First-principles data

crystal & system & theory & remark & result \\
\hline
amorphous Si3N4 with 4.3 NH2 and 4.3 NH per nm² & reaction Ru(tmm)(CO)3 → Ru(tmm)(CO)2* + CO (Ru(tmm)(CO)3 = tricarbonyl(trimethylenemethane)ruthenium) at a full inhibitor layer of CF3COOH (bound by CF3COOH + NH2* → C2O2F3* + NH3; 3.4 per nm²), less one molecule per cell,, 1.16 nm² cell & optB88-vdW//r2SCAN+rVV10 & not checked against measurements; an unconfirmed saddle; its edge-sharing tetrahedra may be unusually reactive; one patch of a glass that a learned potential made; the slab has a lower form & E$_{TS}$ relative to the separated reactants 0.88 eV; activation barrier from the adsorbed state 1.80 eV; increase in TS energy caused by the inhibitor, relative to the uninhibited surface, each at its best site 0.17 eV \\
pristine Ru(0001) & reaction HfI4 → HfI3* + I* at a full inhibitor layer of butanal (bound by butanal → C4H7O* + ½ H2; 3.8 per nm²), less one molecule per cell,, 1.57 nm² cell & r2SCAN+rVV10 & not checked against measurements; from a constrained structure, not a true saddle; the inhibitors move aside, over an unknown barrier & E$_{TS}$ relative to the separated reactants -4.12 eV; increase in TS energy caused by the inhibitor, relative to the uninhibited surface, each at its best site 1.45 eV \\
amorphous Al2O3 with 7.2 OH per nm² & reaction [C3H7O]* + MoCl5 → Cl* + [C3H7O]MoCl4 at a full inhibitor layer of isopropanol (bound by iPrOH + OH* → C3H7O* + H2O; 3.6 per nm²), less one molecule per cell,, 1.11 nm² cell & rev-vdW-DF2//r2SCAN+rVV10 & not checked against measurements; an unconfirmed saddle; one patch of a glass that a learned potential made; the slab has a lower form & E$_{TS}$ relative to the separated reactants -0.68 eV; activation barrier from the adsorbed state 0.12 eV \\
methyl-terminated amorphous SiO$_2$ with residual OH (2.8 Si-CH$_3$ and 1.4 OH per nm²), a model of SiOCH & reaction Ru(tmm)(CO)3 → Ru(tmm)(CO)2* + CO (Ru(tmm)(CO)3 = tricarbonyl(trimethylenemethane)ruthenium) at a full inhibitor layer of butyltrihydroxysilane (bound by Si(nBu)(OH)3 → SiC4H11O3* + H*; 2.8 per nm²), less one molecule per cell,, 1.45 nm² cell & ωB97M-V//r2SCAN+rVV10 & not checked against measurements; from a constrained structure, not a true saddle; one patch of a glass that a learned potential made; the slab may have a lower form & E$_{TS}$ relative to the separated reactants 1.09 eV; activation barrier from the adsorbed state 1.95 eV; increase in TS energy caused by the inhibitor, relative to the uninhibited surface, each at its best site -0.02 eV \\
pristine W(110) & reaction Hf(NEtMe)4 → C12H31HfN4* + H* (by C-H scission; Hf(NEtMe)4 = tetrakis(ethylmethylamido)hafnium) at a full inhibitor layer of butylphosphonic acid (bound by BuPO3H2 → PC4H10O3* + ½ H2; 5.4 per nm²), 1.48 nm² cell & rev-vdW-DF2//r2SCAN+rVV10 & not checked against measurements; from a constrained structure, not a true saddle & E$_{TS}$ relative to the separated reactants 7.55 eV; activation barrier from the adsorbed state 8.18 eV; increase in TS energy caused by the inhibitor, relative to the uninhibited surface, each at its best site 10.38 eV \\
amorphous HfO$_2$ surface bearing 6.7 OH groups per nm² & reaction O-H* + Hf(NMe2)4 → O-Hf(NMe2)3* + HNMe2 (Hf(NMe2)4 = tetrakis(dimethylamido)hafnium) at a full inhibitor layer of acetylacetone (enol) (bound by Hacac + OH* → C5H7O2* + H2O; 3.3 per nm²), 1.19 nm² cell & rev-vdW-DF2//r2SCAN+rVV10 & not checked against measurements; a surface atom is drawn up, over an unknown barrier; from a constrained structure, not a true saddle; one patch of a glass that a learned potential made; the top may be a constrained point on the way into the layer; the true top may be higher & E$_{TS}$ relative to the separated reactants 1.48 eV; activation barrier from the adsorbed state 2.12 eV; increase in TS energy caused by the inhibitor, relative to the uninhibited surface, each at its best site 3.15 eV \\